Calculated properties

Task: estimate the PET-OMat-S (machine-learned potential) result for Co_{i} (q = 0) in Co2GaY2 [P4/mbm] (relative to the pure elements, supercell of 30 atoms) (remark: doubtful: it relaxed to a cell whose proportions differ from the given one's by over 8%).
Answer: defect formation energy 0.94 eV

Q: What does DFT-PBEsol give for Cd4Hg4S5Se2Te [Cm]?
A: The energy of formation is -0.36 eV per atom.

Task: estimate the r²SCAN+D3(BJ)-ATM result for C3MoSiTa [Cm].
Answer: density of states within about 0.4 eV of the Fermi level 0.449 states/eV per atom

Q: What does DFT (r2SCAN) give for Al2CaRh2 [P4/mbm]?
A: The lattice constant a is 7.442 Å, the lattice constant c is 2.913 Å, the density is 6.171 g/cm³, the mean distance to the nearest neighbour is 2.648 Å and the shortest distance between two atoms is 2.604 Å.

Q: What does mBEEF give for the (100) surface of Cu8Ge [I4/mmm] (7.6 Å film)?
A: The work function is 4.50 eV.

Task: estimate the DFT (r2SCAN) result for a neutral O interstitial in NaCuS [P63/mmc] (24-atom cell).
Answer: calculated widest gap near the Fermi level 0.717 eV and calculated gap between filled and empty levels 0.717 eV

Task: estimate the r²SCAN+rVV10 result for the (100) surface of Ag8AuPt2 [C2/m] (21.0 Å thick film).
Answer: calculated band gap 0.00 eV

Task: estimate the DFT (r2SCAN) result for Co5NiCu2 [Pmm2].
Answer: density of states within about 0.4 eV of the Fermi level 0.839 states/eV per atom, spin polarisation near the Fermi level -66.09 % and largest spin moment on one atom 1.954 μB

Q: What does HSE03+SOC give for a slab cut parallel to the (11-20) plane of CaNiSi2 (≈8-Å-thick layer with the outermost Ca substituted by Sr, indices in the ordered crystal's lattice basis)?
A: The density of states within about 0.2 eV of the Fermi level is 0.322 states/eV per atom.

Task: estimate the HISS result for F_{O} (site 2 of 4) in monoclinic Ba2CoO7Si2 (sublattice concentration 1/28).
Answer: calculated widest gap near the Fermi level 3.058 eV, calculated gap between filled and empty levels 3.058 eV, net spin moment of the cell 11 μB and largest spin moment on one atom 2.644 μB

Q: What does DFT (r2SCAN) give for Si_{In} in AlB4InN6 [P3m1] (sublattice concentration 1/4)?
A: The net spin moment of the cell is 1 μB and the largest spin moment on one atom is 0.243 μB.

Experiment gives CaO (Fm-3m) a mean surface energy of 1.37 J/m² (powder, 296 K, surface enthalpy from heat of solution, heat of dissolution).
Q: What does MACE-MPA-0 (machine-learned potential) give for the (11-20) surface of CaO [P63/mmc] (9.9 Å film)?
A: The surface energy is 0.76 J/m².